r2SCAN+rVV10 gives a gain peak (mostly the antisymmetric Si-O stretch of O bonded to two Si) in the infrared difference spectrum (after less before, reacting groups only, field normal to the surface, 20 cm-1 line width) of the step O-SiMe3* + Si2Cl6 → O-Si(SiCl3)Cl2* + SiMe3Cl (earlier: SiMe3(NMe2) binds at O-H and loses NMe2 as HNMe2; SiCl3 = trichlorosilyl) on α-cristobalite SiO₂(101) with a single-silanol density of 4.9 nm⁻² (1.6 nm² cell) (remark: not checked against measurements; the product may have lower forms) an infrared intensity per cell of a single line as high as the gain peak of 380 km/mol.